Relaxed structures from a DFT study of Ru(PF3)2 adsorbed on Ru/Si-terminated CsCl-type RuSi(110) precovered with 14.4 Si per nm²

They can include metastable forms and reference structures, such as a clean host or a free molecule. Learned potentials proposed many of the starting structures, and made any amorphous part.

A slab (F6P2Ru33Si46), relaxed in rev-vdW-DF2 with the first 32 atoms held:
87
Lattice="10.1525 0 0 -3.3842 9.5719 0 0 0 25" pbc="T T F"
Ru 0.846 1.196 6
Si 3.384 1.196 6
Ru 5.922 1.196 6
Si 8.46 1.196 6
Si 0 3.59 6
Ru 2.538 3.59 6
Si 5.076 3.59 6
Ru 7.614 3.59 6
Ru -0.846 5.982 6
Si 1.692 5.982 6
Ru 4.23 5.982 6
Si 6.768 5.982 6
Si -1.692 8.375 6
Ru 0.846 8.375 6
Si 3.384 8.375 6
Ru 5.922 8.375 6
Si 0 0 8.072
Ru 2.538 0 8.072
Si 5.076 0 8.072
Ru 7.614 0 8.072
Ru -0.846 2.393 8.072
Si 1.692 2.393 8.072
Ru 4.23 2.393 8.072
Si 6.768 2.393 8.072
Si -1.692 4.786 8.072
Ru 0.846 4.786 8.072
Si 3.384 4.786 8.072
Ru 5.922 4.786 8.072
Ru -2.538 7.179 8.072
Si 0 7.179 8.072
Ru 2.538 7.179 8.072
Si 5.076 7.179 8.072
Ru 0.847 1.217 10.124
Ru 5.918 1.183 10.135
Si 8.432 1.175 10.137
Ru 7.568 3.61 10.142
Ru 0.875 8.326 10.137
Si 3.376 8.336 10.144
Si -1.663 8.421 10.114
Ru 5.918 8.382 10.098
Si 3.424 1.229 10.164
Si -0.002 3.577 10.186
Ru 2.526 3.6 10.169
Si 5.086 3.6 10.158
Si 1.675 5.946 10.218
Ru -0.855 5.967 10.183
Ru 4.23 5.975 10.152
Si 6.773 6.02 10.164
Ru 2.62 0.025 12.134
Si 0.009 0.071 12.138
Si -1.633 4.675 12.145
Si 1.712 2.338 12.214
Ru 9.204 2.309 12.17
Si 6.767 2.4 12.24
Ru 4.317 2.464 12.228
Si 3.426 4.757 12.219
Si -0.035 7.189 12.191
Si 5.048 7.2 12.197
Ru -2.546 7.378 12.184
Si 1.745 9.53 12.161
Ru 4.187 9.458 12.189
Ru 0.774 4.646 12.343
Ru 5.978 4.933 12.272
Ru 2.485 7.026 12.29
Si 7.473 5.864 13.976
Si 6.749 0.674 14.426
Si 0.011 1.458 14.358
Si -2.86 8.623 14.388
Si -0.43 8.653 14.434
Si 4.396 0.909 14.455
Si 8.089 2.615 14.534
Si 1.442 3.342 14.498
Si 1.139 6.77 14.456
Si 4.812 8.45 14.532
Si 3.791 3.106 14.567
Si 3.595 6.458 14.558
Si 5.392 4.773 14.841
Si -0.196 4.909 14.986
Ru 7.738 4.623 15.933
F -1.132 7.382 17.293
F 6.479 1.92 17.386
P 7.825 6.334 17.37
F 6.651 7.406 17.441
P 7.592 3.05 17.522
F 8.809 2.071 17.808
F 7.93 6.067 18.922
F 7.288 3.422 19.025

A slab (F6P2Ru33Si46), relaxed in rev-vdW-DF2 with the first 32 atoms held:
87
Lattice="10.1525 0 0 -3.3842 9.5719 0 0 0 25" pbc="T T F"
Ru 0.846 1.196 6
Si 3.384 1.196 6
Ru 5.922 1.196 6
Si 8.46 1.196 6
Si 0 3.59 6
Ru 2.538 3.59 6
Si 5.076 3.59 6
Ru 7.614 3.59 6
Ru -0.846 5.982 6
Si 1.692 5.982 6
Ru 4.23 5.982 6
Si 6.768 5.982 6
Si -1.692 8.375 6
Ru 0.846 8.375 6
Si 3.384 8.375 6
Ru 5.922 8.375 6
Si 0 0 8.072
Ru 2.538 0 8.072
Si 5.076 0 8.072
Ru 7.614 0 8.072
Ru -0.846 2.393 8.072
Si 1.692 2.393 8.072
Ru 4.23 2.393 8.072
Si 6.768 2.393 8.072
Si -1.692 4.786 8.072
Ru 0.846 4.786 8.072
Si 3.384 4.786 8.072
Ru 5.922 4.786 8.072
Ru -2.538 7.179 8.072
Si 0 7.179 8.072
Ru 2.538 7.179 8.072
Si 5.076 7.179 8.072
Ru 0.84 1.197 10.121
Si 3.386 1.212 10.11
Ru 5.931 1.181 10.122
Si 5.098 3.577 10.115
Ru 7.634 3.583 10.094
Si 6.8 5.977 10.127
Si -1.705 8.383 10.12
Ru 0.836 8.38 10.121
Si 8.456 1.185 10.17
Si 0.005 3.583 10.171
Ru 2.498 3.632 10.184
Ru -0.821 5.97 10.162
Si 1.703 5.994 10.2
Ru 4.24 5.974 10.164
Si 3.372 8.363 10.203
Ru 5.881 8.39 10.185
Si 6.776 2.376 12.14
Si -0.015 7.225 12.147
Si 0.001 0.004 12.237
Si 5.055 0 12.179
Ru 2.508 0.061 12.154
Si 1.703 2.382 12.184
Ru 4.244 2.386 12.15
Ru 9.261 2.395 12.166
Ru 5.996 4.746 12.155
Si -1.659 4.762 12.177
Si 3.501 4.762 12.224
Si 5.149 7.055 12.172
Ru -2.511 7.219 12.195
Ru 2.432 7.215 12.229
Ru 7.497 0.021 12.355
Ru 0.81 4.845 12.431
Si 3.717 0.713 14.21
Si 4.404 7.833 14.186
Si -1.11 8.317 14.215
Si 5.959 3.441 14.338
Si 2.582 5.157 14.348
Si 7.197 5.456 14.29
Si 9.705 0.991 14.421
Si 0.878 2.99 14.393
Si 7.407 1.52 14.453
Si 3.655 3.024 14.488
Si 0.576 6.674 14.505
Si 6.783 7.792 14.514
Si -0.685 4.73 14.558
Si 2.492 9.354 14.659
Ru 2.634 7.157 15.653
F 5.111 5.236 16.867
P 4.156 6.474 17.142
F 0.124 8.797 17.203
P 1.349 7.802 17.372
F 5.288 7.47 17.638
F 0.584 6.709 18.225
F 3.666 6.012 18.574
F 2.036 8.556 18.582

A slab (F6P2Ru33Si46), relaxed in rev-vdW-DF2 with the first 32 atoms held:
87
Lattice="10.1525 0 0 -3.3842 9.5719 0 0 0 25" pbc="T T F"
Ru 0.846 1.196 6
Si 3.384 1.196 6
Ru 5.922 1.196 6
Si 8.46 1.196 6
Si 0 3.59 6
Ru 2.538 3.59 6
Si 5.076 3.59 6
Ru 7.614 3.59 6
Ru -0.846 5.982 6
Si 1.692 5.982 6
Ru 4.23 5.982 6
Si 6.768 5.982 6
Si -1.692 8.375 6
Ru 0.846 8.375 6
Si 3.384 8.375 6
Ru 5.922 8.375 6
Si 0 0 8.072
Ru 2.538 0 8.072
Si 5.076 0 8.072
Ru 7.614 0 8.072
Ru -0.846 2.393 8.072
Si 1.692 2.393 8.072
Ru 4.23 2.393 8.072
Si 6.768 2.393 8.072
Si -1.692 4.786 8.072
Ru 0.846 4.786 8.072
Si 3.384 4.786 8.072
Ru 5.922 4.786 8.072
Ru -2.538 7.179 8.072
Si 0 7.179 8.072
Ru 2.538 7.179 8.072
Si 5.076 7.179 8.072
Ru 0.837 1.197 10.124
Si 3.405 1.222 10.112
Si -0.029 3.549 10.146
Ru 2.532 3.587 10.105
Si 5.08 3.63 10.131
Ru 7.577 3.615 10.137
Ru -0.846 5.977 10.115
Si -1.671 8.401 10.121
Ru 0.851 8.368 10.12
Ru 5.941 1.169 10.159
Si 8.449 1.161 10.165
Si 1.679 5.965 10.16
Ru 4.262 5.983 10.179
Si 6.79 6.021 10.171
Si 3.386 8.346 10.21
Ru 5.902 8.395 10.174
Ru 2.591 0.116 12.144
Si 6.719 2.453 12.119
Si 3.312 4.726 12.139
Ru 9.151 2.295 12.176
Si 1.69 2.363 12.182
Ru 4.278 2.494 12.172
Ru 0.763 4.646 12.156
Si -1.66 4.756 12.171
Ru 2.442 7.034 12.223
Si 0.044 7.146 12.193
Ru -2.415 7.268 12.158
Si 1.698 9.518 12.152
Si 0.097 0.025 12.283
Ru 5.985 4.904 12.315
Si 5.168 7.238 12.306
Ru 4.168 9.471 12.362
Si 3.906 5.981 14.101
Si 3.883 0.915 14.192
Si 7.572 1.683 14.291
Si -0.776 8.406 14.278
Si 1.085 3.052 14.439
Si 3.593 3.38 14.436
Si 5.984 3.486 14.396
Si -0.208 4.979 14.438
Si -0.314 1.077 14.46
Si 7.527 5.274 14.457
Si 7.217 7.569 14.541
Si 2.658 9.427 14.454
Si 1.125 6.942 14.588
Si 5.024 8.393 14.685
Ru 3.105 7.498 15.862
F 5.326 5.372 17.134
F 4.417 0.155 17.28
P 3.857 5.968 17.303
F 3.127 4.566 17.49
P 2.2 8.677 17.517
F 6.512 0.047 18.386
F 1.517 7.903 18.715
F 3.972 6.327 18.839

A slab (F6P2Ru33Si46), relaxed in rev-vdW-DF2 with the first 32 atoms held:
87
Lattice="10.1525 0 0 -3.3842 9.5719 0 0 0 25" pbc="T T F"
Ru 0.846 1.196 6
Si 3.384 1.196 6
Ru 5.922 1.196 6
Si 8.46 1.196 6
Si 0 3.59 6
Ru 2.538 3.59 6
Si 5.076 3.59 6
Ru 7.614 3.59 6
Ru -0.846 5.982 6
Si 1.692 5.982 6
Ru 4.23 5.982 6
Si 6.768 5.982 6
Si -1.692 8.375 6
Ru 0.846 8.375 6
Si 3.384 8.375 6
Ru 5.922 8.375 6
Si 0 0 8.072
Ru 2.538 0 8.072
Si 5.076 0 8.072
Ru 7.614 0 8.072
Ru -0.846 2.393 8.072
Si 1.692 2.393 8.072
Ru 4.23 2.393 8.072
Si 6.768 2.393 8.072
Si -1.692 4.786 8.072
Ru 0.846 4.786 8.072
Si 3.384 4.786 8.072
Ru 5.922 4.786 8.072
Ru -2.538 7.179 8.072
Si 0 7.179 8.072
Ru 2.538 7.179 8.072
Si 5.076 7.179 8.072
Ru 7.643 3.54 10.137
Si -0.008 3.55 10.144
Ru 2.533 3.596 10.098
Si 5.106 3.635 10.114
Ru -0.85 5.969 10.135
Si 1.663 5.961 10.137
Ru 4.231 6.003 10.124
Ru 0.8 8.396 10.142
Ru 0.845 1.189 10.151
Si 3.389 1.235 10.163
Ru 5.913 1.182 10.183
Si 8.443 1.16 10.217
Si 6.808 6.016 10.165
Si -1.683 8.386 10.157
Si 3.382 8.363 10.186
Ru 5.91 8.386 10.169
Ru 6.006 4.812 12.135
Si 3.394 4.857 12.138
Si 1.75 9.461 12.144
Si 1.664 2.414 12.197
Si 6.734 2.402 12.192
Ru 4.223 2.592 12.184
Si -1.639 4.744 12.159
Ru 0.802 4.672 12.188
Ru 2.435 7.094 12.171
Si 5.096 7.125 12.215
Si -0.002 7.187 12.24
Ru -2.451 7.252 12.227
Si -3.342 9.543 12.218
Ru 2.594 0.147 12.271
Ru 9.253 2.239 12.29
Ru 4.156 9.432 12.343
Si 4.088 1.078 13.976
Si 3.906 3.837 14.388
Si 6.337 3.864 14.434
Si -0.022 5.458 14.425
Si 3.392 6.244 14.36
Si 7.905 1.98 14.456
Si 1.427 3.664 14.533
Si 7.776 5.693 14.454
Si 1.317 7.399 14.534
Si 4.823 8.128 14.497
Si 0.209 1.672 14.558
Si 7.172 7.891 14.565
Si -1.379 9.557 14.839
Si 6.567 0.121 14.987
Ru 0.963 9.408 15.932
F 5.625 2.596 17.296
P 4.43 1.546 17.37
F 3.255 2.616 17.438
F -0.31 6.712 17.385
P 0.813 7.833 17.52
F 2.022 6.843 17.8
F 4.532 1.278 18.922
F 0.518 8.204 19.025
